Computed values

PET-OMat-S (machine-learned potential) run on ordered TiSi₀.₅Ge₀.₅ (C2/m) finished: lowest ω_opt(Γ) (< 0 if imaginary) = 97.40 1/cm
EAM (force field) run on CoAuAl (F4̄3m) (remark: not the ground state) finished: lowest ω_opt(Γ) (< 0 if imaginary) = 161.2 1/cm
PBEsol run on gamma-Li₃PO₄ finished: lowest ω_opt(Γ) (< 0 if imaginary) = 90.76 1/cm
PBEsol run on PdIr₂Si₂ (P3̄m1) finished: lowest ω_opt(Γ) (< 0 if imaginary) = 111.5 1/cm
PET-OMat-S (machine-learned potential) run on Cs2RbRhO6 (Fm-3m) finished: lowest ω_opt(Γ) (< 0 if imaginary) = 50.35 1/cm
PET-MAD-S 1.6 (machine-learned potential) run on Cd2Pb2Sb3P (C2) finished: lowest ω_opt(Γ) (< 0 if imaginary) = 37.67 1/cm
MACE-MPA-0 (machine-learned potential) run on ZnMnF₆ (P312) finished: lowest ω_opt(Γ) (< 0 if imaginary) = 123.1 1/cm
PBEsol run on Nb₅Sn (Cmmm) finished: lowest ω_opt(Γ) (< 0 if imaginary) = 89.72 1/cm
HSE06 run on Ta4Nb2C3 (P3m1) finished: lowest ω_opt(Γ) (< 0 if imaginary) = 62.61 1/cm
MACE-MPA-0 (machine-learned potential) run on FePd₈Cu₂ (C2/m) finished: lowest ω_opt(Γ) (< 0 if imaginary) = 82.20 1/cm
HSE06 run on Ru3Ni (Imm2) finished: lowest ω_opt(Γ) (< 0 if imaginary) = 150.0 1/cm
PBEsol run on Mn₂Cu₂N (P4/mmm) finished: lowest ω_opt(Γ) (< 0 if imaginary) = 115.5 1/cm